{"compound": "CaMg", "space_group": "Pm3̄m, no. 221", "method": "GGA-PBEsol", "B_0 [GPa]": 27}
{"compound": "RbK₂InAs₂", "space_group": "Ibam, no. 72", "method": "r2SCAN+rVV10", "net magnetic moment μ [Bohr magnetons per atom]": 0.0}
{"compound": "Mg₂InSbTe₂", "space_group": "R3m, no. 160", "system": "(112̄0) facet", "method": "r2SCAN+rVV10", "surface formation energy [J m-2]": 0.5}
{"compound": "Li2Rh3As", "space_group": "P-3m1", "method": "phonons alone in PBEsol, at 300 K", "electron mean free path at room temperature [nm]": 13.5}
{"compound": "CuB₃SeS₃", "space_group": "C2/m, no. 12", "method": "r²SCAN", "B_0 [GPa]": 89}
{"compound": "Li₄CuAgSb₂", "space_group": "P4̄m2, no. 115", "method": "r2SCAN+rVV10", "net magnetic moment μ [Bohr magnetons per atom]": 0.0}
{"compound": "ZnGa₂SiSb₄", "space_group": "Pmn2₁, no. 31", "method": "HSE06+D3", "cell volume per atom [A^3/atom]": 27}
{"compound": "Nd₂Cd₆S₉", "space_group": "P3̄1m, no. 162", "method": "r²SCAN", "formation enthalpy [eV atom⁻¹]": -1.2}